cubic LaAlO3 [Pm-3m], -2% biaxial strain in the (001) plane; optB86b-vdW (remark: without LO-TO splitting); ω<sub>max</sub>(Γ) 746 cm^-1